{"formula": "4H-SiC (P63mc) with V on 2.78% of the C sites (1.3×10²¹ cm⁻³)", "case": "periodic array of neutral dopants, site beside 4 Si (hexagonal), at the undoped r2SCAN lattice, site symmetry m, no spin-orbit coupling", "xc": "TASK on r2SCAN geometries", "remark": "not checked against measurements; another form is close in energy, and other methods may prefer it", "V contribution to the conduction band minimum [%]": 11, "spin splitting at the bottom of the conduction band (E_minority − E_majority) [eV]": 0.003}